First-principles data

r²SCAN gives the Ga2 In3 P1 Sb4(11-20) surface (R3m, rhombohedral) (6.6 Å film) a CBM depth below vacuum of 4.47 eV. GGA-PBEsol gives the Na1 O1 Rb1(100) surface (P4/nmm, tetragonal) (10.1 Å film) a CBM depth below vacuum of 1.39 eV.